formula; case; method; remark; result
AlCl3 on an otherwise clean Ru(10-10) surface; coverage 1.09 × 10¹⁴ cm⁻², molecular state; rev-vdW-DF2; "the same calculation in r2SCAN+rVV10 missed its lab check; counts from the monomer, though the vapour can be largely dimers"; adsorption energy (negative if bound) -3.24 eV
atomic H adsorbed on Si(111), with one CH3 on each top Si atom; surface coverage 0.87 /nm²; r²SCAN+rVV10; "not checked against measurements; the gap nearly closes, so it's sensitive to the cell and method; at best metastable, as a reacted form is lower in r2SCAN+rVV10; a bond of the surface opens"; "adsorption energy (negative if bound) -0.48 eV; adsorption energy per half H2 molecule consumed, free H2 as reference 1.85 eV"